formula	space group	case	method	remark	result
Si-substituted GaP (F-43m, 3.12% Si occupancy on the P site, 7.7×10²⁰ cm⁻³)	-	periodic array of neutral dopants, at the undoped r2SCAN lattice, no spin-orbit coupling	TASK on r²SCAN geometries	not checked against measurements	E<sub>VBM</sub> − E<sub>F</sub> (pristine host, rigid bands, equal hole concentration) 0.229 eV; Fermi-level density of states N(E<sub>F</sub>) for the same number of holes in rigid host bands 5.2e+21 per eV per cm³
GaN	-	Fe<sub>Ga</sub>-Sc<sub>Ga</sub> associate, charge 0, spin 5/2, about C1 symmetry, nucleus: Sc with 4 N at 2.05 to 2.07 Å, part of the defect, 3.21 Å from the atom with the most spin	r²SCAN on HSE06 geometries	-	integrated spin magnetization in the atom's Voronoi volume 0.028 electrons
aqueous conversion of [Cu(C4H4O4)(H2O)]⁻ (distorted T-shaped, singlet, ligand bound by 2 carboxyl O) to [Cu(C4H5O4)(OH)]⁻ (linear, singlet, ligand bound by 1 carboxyl O, protonated at carboxyl O)	-	balanced by liquid water; ligand, in any protonation state: succinate	ωB97M-V/SMD//B3LYP-D4 with no outer waters	not checked against measurements	ΔG°(25 °C) 5.3 kJ/mol
Be on Ta's site in amorphous TaC	-	mean over sites	RPBE on r²SCAN geometries	not checked against measurements; a learned potential made the glass; some hops don't start from their lowest state; only 2 sites gave a value; sites were chosen for an easy hop of the host's atom	E<sub>m</sub> into a neighbouring V_Ta 0.27 eV
clean α-quartz SiO<sub>2</sub>(0001) with siloxane-bridge termination	-	etch step (*O)2SiF2 + HF(g) + HF(g) → (*O)SiF3 + *OH + HF(g) (HF breaking the Si-O back bond, with a second HF as the proton's relay; once the site has reacted with 2 HF), 1.44 nm² cell	RPBE//r²SCAN+rVV10	not checked against measurements; a better way to the gas may need less	desorption energy E<sub>des</sub> of the volatile product 0.09 eV
Zn in place of one Al atom 2.9 Å below the Al-terminated NiAl(100) surface	-	-	r²SCAN+rVV10 on rescaled rev-vdW-DF2 geometries	the same calculation in rev-vdW-DF2 missed its lab check on pure metals; the clean slab may be magnetic	substitutional formation energy E<sub>form</sub> (Zn supplied by solid zinc, Al removed to solid aluminum) 0.72 eV
monoclinic HfO<sub>2</sub>(001) slab supported on non-crystalline SiO<sub>2</sub>	-	O vacancy with added 2 F (charge -2; 0.2 Å into the amorphous SiO2 from the interface; nearest its centre are F at 1.1 Å, F at 1.7 Å and O at 2.1 Å) in a stack	PBEsol on HSE06 geometries	atoms' shifts narrowly missed their lab check; one small model of the interface; atoms move off their sites	initial-state contribution to the defect-induced O 1s binding-energy shift of an atom 3.6 Å from the defect's center -0.49 eV; initial-state contribution to the defect-induced Si 2p binding-energy shift of an atom 3.7 Å from the defect's center -0.41 eV; defect-induced O 1s BE shift without final-state effects (one atom 3.7 Å from the defect center, lower signed value of the 2 site types there) -0.69 eV; defect-induced O 1s core-level binding energy shift (initial-state approximation, single atom at 3.7 Å from the defect centre, higher-valued of 2 groups there) -0.50 eV; initial-state contribution to the defect-induced Hf 4f binding-energy shift of an atom 3.7 Å from the defect's center -0.95 eV; initial-state contribution to the defect-induced O 1s binding-energy shift of an atom 4.2 Å from the defect's center -0.55 eV
monoclinic HfO2	P21/c	Au on Hf's site, charge -3, Au relaxed off the site, like an interstitial beside a vacancy, no free-carrier scattering, 1e20 defects/cm³	HSE06 (partly with r²SCAN force constants) + T-matrix and Boltzmann transport	the same calculation in r2SCAN missed its lab check on dopants that give free carriers; the host's anharmonic force constants fit less well than usual	average phonon-defect scattering rate at 1.5 THz due to the mass difference only 0.015 ns⁻¹; average phonon-defect scattering rate at 2 THz due to the mass difference only 0.059 ns⁻¹; average phonon-defect scattering rate at 3 THz due to the mass difference only 0.57 ns⁻¹; average phonon-defect scattering rate at 4 THz due to the mass difference only 1.4 ns⁻¹; average phonon-defect scattering rate at 6 THz due to the mass difference only 1.6 ns⁻¹; average phonon-defect scattering rate at 8 THz due to the mass difference only 0.52 ns⁻¹
2H-MoS<sub>2</sub>	P6<sub>3</sub>/mmc, hexagonal	O<sub>S</sub>-H<sub>i</sub> associate, 2H polytype, at the measured lattice, charge 0, Cs symmetry	r2SCAN	-	H–O bond length at the defect 0.975 angstrom; total spin moment m<sub>spin</sub> 1 μB
tetragonal ordered Mg<sub>0.5</sub>Zn<sub>0.5</sub>Se	P-4m2, tetragonal	Nb<sub>Mg</sub> center, an ordered alloy	r²SCAN+rVV10	-	minimum Nb–Se interatomic distance in charge state 0 2.60 angstrom; distance of the Nb atom from the lattice site, charge 0 0.07 angstrom
N-substituted CdTe (F-43m, 1.56% N occupancy on the Te site, 2.3×10²⁰ cm⁻³)	-	periodic array of neutral dopants, at the undoped r2SCAN+rVV10 lattice, no spin-orbit coupling	r2SCAN	not checked against measurements	M<sub>rms</sub>·V<sub>cell</sub> for dopant scattering of holes (q = 0.42 Å⁻¹, states 0.12 eV from E<sub>v</sub>) 9 eV Å³
β-Si<sub>3</sub>N<sub>4</sub>(0001) with NH<sub>2</sub> and NH coverages of 6.0 and 6.0 nm⁻²	-	band of the rock of CH3 bonded to N (mixed with the N-C stretch of CH2 bonded to C and N; rock of CH3 bonded to C; the higher in wavenumber of 2 such; one mode per cell) at the reacting site after the step N-Hf(NH2)(NEtMe)2* + NH3 → N-Hf(NH2)2(NEtMe)* + HNEtMe (earlier: Hf(NEtMe)4 binds at N-H and loses NEtMe as HNEtMe, then NH3 replaces the grafted group's NEtMe with NH2, releasing HNEtMe), 1.5 nm² cell	PBEsol	not checked against measurements; the product may have lower forms; rough, from few k-points	infrared band strength per cell, summed over the two in-plane axes 100 km/mol
4-layer GaS slab in the AbbA/BccB/CbbC/BaaB stacking order	-	sites lettered from the bottom, anions in capitals	LDA	not checked against measurements	out-of-plane distance between the interfacial atomic planes of layers 1 and 2 from the bottom 3.015 angstrom; out-of-plane distance between the interfacial atomic planes of layers 2 and 3 from the bottom 3.058 angstrom; out-of-plane distance between the interfacial atomic planes of layers 3 and 4 from the bottom 3.015 angstrom
4H-SiC	-	Mg<sub>Si</sub>-Ti<sub>Si</sub> associate, 4H polytype, charge 0, spin 1, on the quasi-cubic site of Si and the quasi-cubic site of Si, about C1 symmetry, nucleus: Ti with 4 C at 1.91 to 2.03 Å, part of the defect, 4.98 Å from the atom with the most spin	r²SCAN on HSE06 geometries	transition-metal guests' couplings missed their lab check; the ground state is unsure; much of the isotropic part may be the PAW potential's error; the orbital term is left out, and may be large; in a test radical the isotropic part was over 25% off the all-electron value	⁴⁷Ti isotropic hyperfine coupling constant 0.52 MHz
monoclinic (P21/c) Hf0.5Zr0.5O2 with La on 6.25% of the cation sites and W on 3.12% of the cation sites	-	stress-free, one quasi-random Zr15Hf14La2WO64 cell	r²SCAN+rVV10	not checked against measurements	ε<sub>∞</sub> (mean) 4.81
gaseous C2F5	-	name: pentafluoroethyl radical	G0W0@ωB97X-D3(BJ)//ωB97X-D3(BJ)	not checked against measurements	IE of occupied level 13, numbered from the top with degenerate levels merged 21.6 eV; IE of occupied level 14, numbered from the top with degenerate levels merged 23.4 eV; IE of occupied level 15, numbered from the top with degenerate levels merged 25.9 eV; IE of occupied level 16, numbered from the top with degenerate levels merged 26.4 eV; IE of occupied level 17, numbered from the top with degenerate levels merged 39.0 eV; IE of occupied level 18, numbered from the top with degenerate levels merged 39.7 eV
aqueous [Cu(C6H5N3)2(H2O)]⁺	-	T-shaped, singlet, ligand bound by 2 ring N, protonated at ring N ×2; ligand, in any protonation state: benzotriazole	ωB97M-V/SMD//B3LYP-D4 with no outer waters	-	IAO charge on Cu 0.71 e; mean intrinsic atomic orbital charge per benzotriazole ligand 0.14 e; IAO-derived charge of the aquo ligand 0.02 e; net atomic charge of the most positive H from IAO population analysis 0.421 e
palladium in place of an nickel atom in amorphous Ni<sub>55</sub>W<sub>45</sub>	-	mean over sites	r2SCAN	not checked against measurements; a learned potential made the glass; some hops end in hardly any well; only 2 sites gave a value; sites were chosen for an easy hop of the host's atom	E<sub>m</sub> into a neighbouring V_Ni 0.93 eV
cubic Ir	Fm-3m, cubic	cleavage through a sheet of Ga on Ir sites in the (111) plane, 3.91 Ga per nm² or 1 per 4 primitive cells of the plane, neutral cell, cut between atomic planes 2.22 Å apart	RPBE on rescaled r²SCAN geometries	not checked against measurements	change in rigid work of separation per Ga atom relative to the pure crystal -0.44 eV; rigid-block cohesive strength estimated at the separation of maximum traction in r2SCAN 34.0 GPa; relative shift of the maximum traction from the pure-crystal value, estimated at the opening of maximum traction in r2SCAN -8.9 %
monoclinic ZrO<sub>2</sub>	P2<sub>1</sub>/c, monoclinic	Sc<sub>Zr</sub>-Ta<sub>Zr</sub> associate, charge -1, spin 1/2, about C1 symmetry, nucleus: Zr with 7 O at 2.06 to 2.26 Å, 3.47 Å from the atom with the most spin	PBEsol on HSE06 geometries	hardly checked against measurements for such a metal; the isotropic part lacks core polarization	anisotropic component (A∥ − A<sub>iso</sub>)/2 of the ⁹¹Zr hyperfine tensor -1.17 MHz
dissociative ionization of the gas-phase pyridine adduct AlF<sub>3</sub>·py by electron impact into F⁺, neutral AlF<sub>2</sub>·py and 2 electrons	-	py: pyridine	CCSD(T)//ωB97X-D3(BJ)	not checked against measurements	E<sub>th</sub> (thermochemical, 0 K) 24.53 eV
Si dangling bond with two Si and one O back bonds near the Si(001)/HfSiO<sub>4</sub> interface	-	0.7 Å into the Si from interface 1, the upper (001) face of Si against HfSiO4, total charge 0, reaction: Si-H → H in one of that atom's back bonds	HISS	one path at one site in one model; the end is hardly a minimum; the same calculation in HSE06 missed its lab check	barrier height for the reverse reaction 0.05 eV; reaction energy (negative = exothermic) 2.19 eV
amorphous 1:1:2 indium-gallium-zinc oxide	-	O atom (bonded to 1 In, 1 Ga and 2 Zn at 1.84 to 2.33 Å), defect-free, quenched sample 8	HSE06 on r²SCAN geometries	such values missed their lab check; a learned potential made the glass; the sign means little, as η is near 1	¹⁷O quadrupolar coupling constant C_Q -3.47 MHz
Si<sub>2</sub>H<sub>6</sub> on Mo(110) with 7.1 preadsorbed F atoms per nm²	-	1.12 nm² cell	rev-vdW-DF2	this method missed its lab check on clean surfaces; the layer rearranges into a higher form than its reference, and a lower one may exist; an adsorbate has partly split; an adsorbed state may be short-lived; it may split as it lands	E<sub>ad</sub> (negative = bound) -3.55 eV